Simulation summary

compound  case  method  remark  initial-state O 1s binding energy relative to the average for oxygen in the defect-free film [eV]  ΔEB(O 1s, initial state) with respect to the same site in the defect-free cell [eV]
non-crystalline In-Ga oxide of metal composition In:Ga = 1:2  O atom (bonded to 2 In and 2 Ga; 3.65 Å from the defect) at an O vacancy (charge +2; the missing O was bonded to 1 In and 2 Ga; nearest metals Ga at 2.1 Å, In at 2.1 Å, Ga at 2.2 Å, Ga at 2.6 Å and Ga at 3.4 Å)  r2SCAN  not checked against measurements; a learned potential made the glass; without the cell's charged background, about 0.2 eV higher per unit of positive charge; with the core hole its sign may differ  0.20  0.08
non-crystalline Ga-Zn oxide of metal composition Ga:Zn = 1:1  O atom (bonded to 3 Ga; 2.80 Å from the defect) at an O vacancy holding one H (charge +1; as H on metal; the missing O was bonded to 1 Ga and 3 Zn; nearest metals Ga at 1.9 Å, Zn at 2.1 Å, Zn at 2.7 Å, Ga at 2.8 Å and Zn at 3.1 Å)  r2SCAN  not checked against measurements; a learned potential made the glass; without the cell's charged background, about 0.2 eV higher per unit of positive charge; with the core hole its sign may differ  0.73  0.05
amorphous In-Ga oxide (In:Ga = 3:1)  O atom (bonded to 3 In and 1 Ga; 2.95 Å from the defect) at an O vacancy (charge 0; the missing O was bonded to 4 In; nearest metals In at 1.7 Å, In at 2.3 Å, In at 2.6 Å, In at 2.7 Å and Ga at 2.9 Å)  r2SCAN  not checked against measurements; a learned potential made the glass; it may ionize in a larger cell; with the core hole its sign may differ  0.17  0.06
amorphous In-Ga oxide (In:Ga = 2:1)  O atom (bonded to 3 In and 1 Ga; 2.58 Å from the defect) at an O vacancy holding one H (charge +1; as H on metal; the missing O was bonded to 2 In and 1 Ga; nearest metals Ga at 1.9 Å, In at 2.1 Å, In at 2.4 Å, Ga at 3.0 Å and In at 3.1 Å)  r2SCAN  not checked against measurements; a learned potential made the glass; without the cell's charged background, about 0.2 eV higher per unit of positive charge; with the core hole its sign may differ  0.48  0.30
non-crystalline In-Zn oxide of metal composition In:Zn = 5:1  O atom (bonded to 1 In and 3 Zn; 3.29 Å from the defect) at an O vacancy (charge +2; the missing O was bonded to 2 In and 1 Zn; nearest metals Zn at 2.1 Å, In at 2.5 Å, In at 2.5 Å, Zn at 2.6 Å and In at 3.4 Å)  r2SCAN  not checked against measurements; a learned potential made the glass; without the cell's charged background, about 0.2 eV higher per unit of positive charge; with the core hole its sign may differ  0.14  -0.10
amorphous In-Ga-Zn oxide (In:Ga:Zn = 2:1:3)  O atom (bonded to 1 In, 1 Ga and 1 Zn; 3.10 Å from the defect) at an O vacancy holding one H (charge -1; as H on metal; the missing O was bonded to 1 In, 1 Ga and 1 Zn; nearest metals Zn at 1.7 Å, Ga at 1.7 Å, In at 2.3 Å, In at 2.8 Å and Zn at 3.2 Å)  r2SCAN  not checked against measurements; a learned potential made the glass; it may ionize in a larger cell; metals trap two of the electrons, and in HSE06 such forms are almost never as stable as charge +1; without the cell's charged background, about 0.2 eV higher per unit of positive charge; with the core hole its sign may differ  -0.59  -0.27
amorphous InGaZnO4  O atom (bonded to 2 Ga and 1 Zn; 3.25 Å from the defect) at an O vacancy with one H 2.2 Å away (charge -1; as H on metal; the missing O was bonded to 1 Ga and 2 Zn; the metals nearest to the vacant site are Zn at 1.6 Å, Ga at 1.7 Å, Zn at 1.7 Å, Zn at 2.7 Å and Zn at 3.3 Å)  r2SCAN  not checked against measurements; a learned potential made the glass; it may ionize in a larger cell; metals trap two of the electrons, and in HSE06 such forms are almost never as stable as charge +1; without the cell's charged background, about 0.2 eV higher per unit of positive charge; with the core hole its sign may differ  -0.34  -0.37
In₂O₃ in the amorphous phase  O atom (bonded to 4 In; 2.73 Å from the defect) at an O vacancy with one H 2.5 Å away (charge -1; as H on metal; the missing O was bonded to 3 In; the metals nearest to the vacant site are In at 1.7 Å, In at 2.0 Å, In at 2.5 Å, In at 3.3 Å and In at 4.0 Å)  r2SCAN  not checked against measurements; a learned potential made the glass; it may ionize in a larger cell; metals trap two of the electrons, and in HSE06 such forms are almost never as stable as charge +1; without the cell's charged background, about 0.2 eV higher per unit of positive charge; with the core hole its sign may differ  0.08  -0.04
non-crystalline In-Zn oxide of metal composition In:Zn = 2:1  O atom (bonded to 3 In; 2.91 Å from the defect) at interstitial H (charge -1; as H on metal; nearest metals Zn at 1.7 Å, In at 1.9 Å, In at 2.7 Å, In at 3.1 Å and In at 3.2 Å)  r2SCAN  not checked against measurements; a learned potential made the glass; usually not the lowest form at this charge; without the cell's charged background, about 0.2 eV higher per unit of positive charge; with the core hole its sign may differ  -0.56  -0.38
amorphous In-Ga-Zn oxide (In:Ga:Zn = 1:3:6)  O atom (bonded to 4 Zn; 2.82 Å from the defect) at interstitial H (charge -1; as H on metal; nearest metals Zn at 1.6 Å, Zn at 1.7 Å, Zn at 2.8 Å, Zn at 2.8 Å and Ga at 2.9 Å)  r2SCAN  not checked against measurements; a learned potential made the glass; usually not the lowest form at this charge; includes a lasting rearrangement of the glass; without the cell's charged background, about 0.2 eV higher per unit of positive charge; with the core hole its sign may differ  -0.37  -0.20
non-crystalline Ga-Zn oxide of metal composition Ga:Zn = 1:5  O atom (bonded to 1 Ga and 3 Zn; 2.54 Å from the defect) at an O vacancy (charge +2; the missing O was bonded to 1 Ga and 2 Zn; nearest metals Ga at 1.8 Å, Zn at 2.1 Å, Zn at 2.5 Å, Zn at 3.2 Å and Zn at 3.6 Å)  r2SCAN  not checked against measurements; a learned potential made the glass; without the cell's charged background, about 0.2 eV higher per unit of positive charge; with the core hole its sign may differ  0.41  0.18
non-crystalline In-Zn oxide of metal composition In:Zn = 1:2  O atom (neighbours Zn at 1.93 Å (which has 4 O), In at 2.05 Å (5 O), In at 2.13 Å (6 O); 3.23 Å from the defect) at an O vacancy (charge +2; the missing O was bonded to 3 Zn; nearest metals Zn at 2.1 Å, Zn at 2.2 Å, Zn at 2.8 Å, Zn at 2.8 Å and Zn at 3.2 Å)  r2SCAN  not checked against measurements; a learned potential made the glass; without the cell's charged background, about 0.2 eV higher per unit of positive charge; with the core hole its sign may differ  -0.91  -0.49